Calculated properties

With GGA-PBEsol, we obtain for Ta2TiSi2C5 [P3m1, no. 156] a mean atomic volume of 12.3 Å3/atom.